MnCPH6Cl3 (space group P1)
functional: r2SCAN+rVV10
manganese 3d occupation number per atom: 5.2
occupied Mn 3d band center relative to the valence band maximum: -2.05 eV
carbon 2p occupation number per atom: 3.5
phosphorus 3p occupation number per atom: 2.9
hydrogen 1s occupation number per atom: 0.7
occupied H 1s band center relative to the valence band maximum: -6.35 eV

Cu5Pd6Ti (space group Cmmm)
functional: DFT (r2SCAN)
L* value: 85
a*: -2
b* value: 2
chroma in the CIE L*a*b* colour space: 3

Np3CmO8 (space group R-3m)
functional: r2SCAN shifted to the HSE06 gap
long-wavelength refractive index: 2.68
ε_inf: 7.20
index of refraction at 589 nm: 1.90
double refraction at long wavelengths: 0.364
birefringence Δn at 589 nm: 1.428
direct absorption edge (α = 1 μm⁻¹): 1.69 eV

Sr3ScP3 (space group P21/c)
functional: hybrid DFT (HSE06)
calculated band gap: 2.35 eV

Cs2SnF6 (space group P-3m1)
functional: DFT (r2SCAN)
average electron effective mass: 0.68 m₀

NdPtGa (space group Pnma)
functional: DFT (r2SCAN)
incompressibility: 110 GPa

Au2Rb2Cs6O (space group C2/m)
functional: DFT (r2SCAN)
calculated band gap: 0.00 eV

Al2Cu3Y (space group Cmmm)
functional: DFT (r2SCAN)
incompressibility: 114 GPa

MgIn3 (space group P4/mmm)
functional: DFT (r2SCAN)
indium 5s occupation number per atom: 1.4
In 5s-band center vs. EF (occupied states): -4.77 eV
indium 5p occupation number per atom: 2.0
In 5p-band center vs. EF (occupied states): -3.35 eV

ytterbium(II) bromide (YbBr2) (space group Pbcn)
functional: r2SCAN+rVV10
electron DOS effective mass: 0.30 m₀
effective DOS Nc (T = 300 K): 4.1e+18 cm⁻³
ΔE to next CB: 0.30 eV
mh* (DOS): 38 m₀
effective density of states in the valence band at 300 K: 5.9e+21 cm⁻³
ΔE(VB1–VB2): 0.00 eV

C34H24N6O10Zn2 (space group P-1)
functional: r2SCAN+rVV10
calculated band gap: 2.74 eV

GaGe2Bi (space group I-42d)
functional: r2SCAN+rVV10
gallium 4s occupation number per atom: 1.1
Ga 4s-band center vs. EF (occupied states): -7.29 eV
gallium 4p occupation number per atom: 2.1
Ga 4p-band center vs. EF (occupied states): -4.02 eV
germanium 4s occupation number per atom: 1.4
Ge 4s-band center vs. EF (occupied states): -8.81 eV